Calculated properties

HSE06 run on AlCd₂ [No. 189] finished: calculated bandgap energy = 0.00 eV
OFR2 run on VRu2Si [Fm-3m], at 7.5 GPa (remark: not the ground state) finished: calculated bandgap energy = 0.00 eV
r2SCAN run on ordered Sn₀.₅Si₀.₅PbO₄ [No. 71] finished: calculated bandgap energy = 0.35 eV
HSE06 run on ordered In₀.₅Ga₀.₅P₀.₇₅As₀.₂₅ [No. 115] finished: calculated bandgap energy = 1.46 eV
r2SCAN run on CuRh3Al4 [Im-3m] finished: calculated bandgap energy = 0.00 eV
HSEsol run on InGaB2P3Sb [Cm] finished: calculated bandgap energy = 0.00 eV
r2SCAN run on ScBaLiSb₂ [No. 119] finished: calculated bandgap energy = 0.53 eV
HSE06 run on PtFe₂Mn [No. 166], on the lattice of MnFe2Ni finished: calculated bandgap energy = 0.00 eV